{"compound": "NH2- and NH-covered beta-phase Si3N4(0001) (6.0 and 6.0 per nm², respectively)", "system": "F atom (in F4H2MoN; bonded to Mo) of the adsorbed product of the step N-MoF5* + NH3 → N-MoF4(NH2)* + HF (earlier: MoF6 binds at N-H and loses F as HF), areal coverage of 0.67 per square nanometer", "method": "HSE06 ΔSCF on r2SCAN+rVV10 geometries", "remark": "its lab check passed, but had no case like this; the product may have lower forms; less sure, as electrons probably drifted into a level that the hole pulls down", "EB(F 1s) (adsorbate-free surface E_vac = 0, calibrated to one experimental line) [eV]": 686.89}
{"compound": "fluorinated MgO(111), with 13.1 bridging F per nm²", "system": "surface F atom (bonded to 3 Mg, and to Al of the adsorbate; 0.2 Å above the adsorbate-free surface's top heavy atom) beside intact adsorbed AlCl3, areal coverage of 1.09 per square nanometer", "method": "PBEsol ΔSCF on r2SCAN+rVV10 geometries", "remark": "its lab check passed, but had no case like this", "EB(F 1s) (adsorbate-free surface E_vac = 0, calibrated to one experimental line) [eV]": 692.88}
{"compound": "clean (010)-oriented NiSi surface (Pnma convention, b shorter than a and c)", "system": "F atom (in CF2; bonded to C; one of 2 alike) of reacted CF3 (split into CF2 (on Si) and F (on Si)), areal coverage of 0.89 per square nanometer", "method": "r2SCAN ΔSCF on r2SCAN+rVV10 geometries", "remark": "its lab check passed, but had no case like this; the thin slab distorts; the surface is metastable, as it has a lower form; other products may be lower", "F 1s core-level binding energy relative to EF (calibrated against one experimental peak) [eV]": 685.90}
{"compound": "gaseous (hexafluoroacetylacetonato)(vinyltrimethylsilane)copper (Cu(hfac)(vtms))", "system": "F atom (bonded to C; one of 6 alike), single molecule in vacuum", "method": "PBEsol ΔSCF on r2SCAN+rVV10 geometries", "remark": "its lab check passed, but lacked some of these elements", "fluorine 1s ionisation energy referred to the vacuum level and calibrated against one measured line [eV]": 693.84, "F 1s core-level shift with respect to H-bound F in gaseous HF [eV]": -0.47}
{"compound": "clean Mo(110) surface", "system": "F atom (bonded to 3 Mo of the surface) of the adsorbed product of the step WF6 → WF5* + F*, areal coverage of 0.89 per square nanometer", "method": "PBEsol ΔSCF on r2SCAN+rVV10 geometries", "remark": "its lab check passed, but had no case like this; the product may have lower forms", "F 1s core-level binding energy relative to EF (calibrated against one experimental peak) [eV]": 684.74}
{"compound": "am-Al2O3 with a surface F concentration of 7.2 at./nm²", "system": "surface F atom (bonded to Al; accepting an H bond from Cl; 0.4 Å above the adsorbate-free surface's top heavy atom) beside intact adsorbed HCl, areal coverage of 0.90 per square nanometer", "method": "HSE06 ΔSCF on r2SCAN+rVV10 geometries", "remark": "its lab check passed, but had no case like this; one small patch, and a learned potential made the glass; the surface is metastable, as it has a lower form; a bond of the surface opens", "EB(F 1s) (adsorbate-free surface E_vac = 0, calibrated to one experimental line) [eV]": 691.89}
{"compound": "clean monoclinic HfO2(-111) slab", "system": "F atom (bonded to W; one of 4 alike) of intact adsorbed WF6, areal coverage of 0.76 per square nanometer", "method": "HSE06 ΔSCF on r2SCAN+rVV10 geometries", "remark": "its lab check passed, but had no case like this; at best metastable, as a reacted form is lower", "EB(F 1s) (adsorbate-free surface E_vac = 0, calibrated to one experimental line) [eV]": 690.42}
{"compound": "clean GaN(10-10) surface", "system": "F atom (bonded to Ga of the surface) of reacted HF (split into F (on Ga) and H (on N)), areal coverage of 1.01 per square nanometer", "method": "r2SCAN ΔSCF on r2SCAN+rVV10 geometries", "remark": "its lab check passed, but had no case like this; other products may be lower", "EB(F 1s) (adsorbate-free surface E_vac = 0, calibrated to one experimental line) [eV]": 688.67}
{"compound": "bare Cu(111)", "system": "F atom (bonded to 3 Cu of the surface; one of 3 alike) of reacted BrF3 (split into Br (on Cu) and 3 × F (on Cu)), coverage 1.14 per nm²", "method": "PBEsol ΔSCF on r2SCAN+rVV10 geometries", "remark": "its lab check passed, but had no case like this; other products may be lower", "F 1s core-level binding energy relative to EF (calibrated against one experimental peak) [eV]": 683.14}
{"compound": "(2×1)-reconstructed Si0.5Ge0.5(100) with each dimer atom capped by a single H", "system": "F atom (in F4S, which has no bond to the surface; bonded to S; F-S 1.69 Å; one of 2 alike) of reacted SF6 (split into F4S (with no bond to the surface) and 2 × F (on Si)), areal coverage of 0.82 per square nanometer", "method": "HSE06 ΔSCF on r2SCAN+rVV10 geometries", "remark": "its lab check passed, but had no case like this; one random arrangement of the alloy; other products may be lower; less sure, as electrons probably drifted into a level that the hole pulls down", "EB(F 1s) (adsorbate-free surface E_vac = 0, calibrated to one experimental line) [eV]": 690.55}
{"compound": "bare Si(100), with buckled dimers (p(2×2))", "system": "F atom (bonded to C; one of 6 alike) of intact adsorbed hexafluoroacetylacetone (enol), coverage 0.85 per nm²", "method": "HSE06 ΔSCF on r2SCAN+rVV10 geometries", "remark": "its lab check passed, but had no case like this", "EB(F 1s) (adsorbate-free surface E_vac = 0, calibrated to one experimental line) [eV]": 693.07}
{"compound": "gaseous niobium pentafluoride (NbF5)", "system": "F atom (bonded to Nb; F-Nb 1.87 Å; one of 2 alike), single molecule in vacuum", "method": "PBEsol ΔSCF on r2SCAN+rVV10 geometries", "remark": "its lab check passed, but lacked some of these elements", "fluorine 1s ionisation energy referred to the vacuum level and calibrated against one measured line [eV]": 692.44, "F 1s core-level shift with respect to H-bound F in gaseous HF [eV]": -1.87}
{"compound": "fluorinated anatase TiO2(101), with 5.2 terminal F and 5.2 bridging F per nm²", "system": "surface F atom (bonded to 2 Ti; 1.1 Å below the surface's top heavy atom; one of 6 alike)", "method": "r2SCAN ΔSCF on r2SCAN+rVV10 geometries", "remark": "its lab check passed, but had no case like this", "fluorine 1s ionisation energy referred to the vacuum level and calibrated against one measured line [eV]": 691.94}
{"compound": "bare Ru(0001)", "system": "F atom (bonded to Mo) of intact adsorbed MoF6, coverage 0.99 per nm²", "method": "PBEsol ΔSCF on r2SCAN+rVV10 geometries", "remark": "its lab check passed, but had no case like this; at best metastable, as a reacted form is lower", "F 1s core-level binding energy relative to EF (calibrated against one experimental peak) [eV]": 682.98}
{"compound": "α-cristobalite SiO2(101) with 4.9 single silanols per nm²", "system": "F atom (in F2Si; bonded to Si; one of 2 alike) of reacted SiF2 (turned into F2HOSi (with OH from the slab, on Si)), coverage 0.61 per nm²", "method": "PBEsol ΔSCF on r2SCAN+rVV10 geometries", "remark": "its lab check passed, but had no case like this; other products may be lower", "EB(F 1s) (adsorbate-free surface E_vac = 0, calibrated to one experimental line) [eV]": 692.34}
{"compound": "clean Rh(111) surface", "system": "F atom (bonded to C; F-C 1.35 Å; one of 4 alike) of intact adsorbed hexafluorobutadiene, areal coverage of 1.01 per square nanometer", "method": "r2SCAN ΔSCF on r2SCAN+rVV10 geometries", "remark": "its lab check passed, but had no case like this", "F 1s core-level binding energy relative to EF (calibrated against one experimental peak) [eV]": 685.38}
{"compound": "clean AlN(10-10) surface", "system": "F atom (bonded to W; F-W 1.82 Å; one of 2 alike) of intact adsorbed WF6, areal coverage of 1.08 per square nanometer", "method": "r2SCAN ΔSCF on r2SCAN+rVV10 geometries", "remark": "its lab check passed, but had no case like this; partly dissociated, with a bond stretched by over 18%; at best metastable, as a reacted form is lower; less sure, as electrons probably drifted into a level that the hole pulls down", "EB(F 1s) (adsorbate-free surface E_vac = 0, calibrated to one experimental line) [eV]": 691.03}
{"compound": "fluorinated wurtzite ZnO(10-10), with 11.9 F per nm²", "system": "surface F atom (bonded to 2 Zn; level with the surface's top heavy atom; one of 4 alike)", "method": "HSE06 ΔSCF on r2SCAN+rVV10 geometries", "remark": "its lab check passed, but had no case like this; the surface is metastable, as it has a lower form", "fluorine 1s ionisation energy referred to the vacuum level and calibrated against one measured line [eV]": 690.69}
{"compound": "clean RuAl(110) surface", "system": "F atom (in F4W; bonded to W, and to Al of the surface) of reacted WF6 (split into F4W (on Al and Ru) and 2 × F (on Al and Ru)), areal coverage of 1.00 per square nanometer", "method": "PBEsol ΔSCF on r2SCAN+rVV10 geometries", "remark": "its lab check passed, but had no case like this; other products may be lower", "F 1s core-level binding energy relative to EF (calibrated against one experimental peak) [eV]": 685.21}
{"compound": "clean W(110) surface", "system": "F atom (in F5W; bonded to W, and to W of the surface; one of 4 alike) of the adsorbed product of the step WF6 → WF5* + F*, areal coverage of 0.88 per square nanometer", "method": "PBEsol ΔSCF on r2SCAN+rVV10 geometries", "remark": "its lab check passed, but had no case like this; the product may have lower forms", "F 1s core-level binding energy relative to EF (calibrated against one experimental peak) [eV]": 684.58}
{"compound": "bare C54-TiSi2(001)", "system": "F atom (bonded to Ti of the surface; one of 3 alike) of reacted ClF3 (split into Cl (on Ti) and 3 × F (on Ti)), coverage 0.64 per nm²", "method": "RPBE ΔSCF on r2SCAN+rVV10 geometries", "remark": "its lab check passed, but had no case like this; the thin slab distorts; the surface is metastable, as it has a lower form; other products may be lower", "F 1s core-level binding energy relative to EF (calibrated against one experimental peak) [eV]": 683.66}
{"compound": "bare amorphous InGaZnO4", "system": "F atom (bonded to B, and to Zn of the surface) of intact adsorbed BF3, coverage 0.86 per nm²", "method": "PBEsol ΔSCF on r2SCAN+rVV10 geometries", "remark": "its lab check passed, but had no case like this; one small patch, and a learned potential made the glass", "EB(F 1s) (adsorbate-free surface E_vac = 0, calibrated to one experimental line) [eV]": 691.61}
{"compound": "gaseous tin tetrafluoride (SnF4)", "system": "F atom (bonded to Sn; one of 4 alike), single molecule in vacuum", "method": "HSE06 ΔSCF on r2SCAN+rVV10 geometries", "fluorine 1s ionisation energy referred to the vacuum level and calibrated against one measured line [eV]": 692.90, "F 1s core-level shift with respect to H-bound F in gaseous HF [eV]": -1.41}
{"compound": "bare NiAl(110)", "system": "F atom (in F3S; bonded to S; one of 3 alike) of reacted SF6 (split into F3S (on Ni) and 3 × F (on Al)), coverage 1.08 per nm²", "method": "PBEsol ΔSCF on r2SCAN+rVV10 geometries", "remark": "its lab check passed, but had no case like this; other products may be lower", "F 1s core-level binding energy relative to EF (calibrated against one experimental peak) [eV]": 686.24}
{"compound": "bare TiN(100)", "system": "F atom (bonded to B) of intact adsorbed BF3, coverage 0.86 per nm²", "method": "RPBE ΔSCF on r2SCAN+rVV10 geometries", "remark": "its lab check passed, but had no case like this", "F 1s core-level binding energy relative to EF (calibrated against one experimental peak) [eV]": 686.82}
{"compound": "adsorbate-free (111) surface of CoSi2 with Si/Co/Si as its top three atomic layers", "system": "F atom (bonded to Si of the surface) of reacted BF3 (split into BF2 (on Co) and F (on Si)), areal coverage of 0.91 per square nanometer", "method": "RPBE ΔSCF on r2SCAN+rVV10 geometries", "remark": "its lab check passed, but had no case like this; other products may be lower", "F 1s core-level binding energy relative to EF (calibrated against one experimental peak) [eV]": 684.52}
{"compound": "hydroxylated (-111) surface of monoclinic ZrO2 with 4.5 bridging OH groups per nm²", "system": "F atom (in C5HF6O2; bonded to C; one of 6 alike) of reacted hexafluoroacetylacetone (enol) (split into C5HF6O2 (on Zr) and H (on O)), areal coverage of 0.75 per square nanometer", "method": "HSE06 ΔSCF on r2SCAN+rVV10 geometries", "remark": "its lab check passed, but had no case like this; other products may be lower", "EB(F 1s) (adsorbate-free surface E_vac = 0, calibrated to one experimental line) [eV]": 693.33}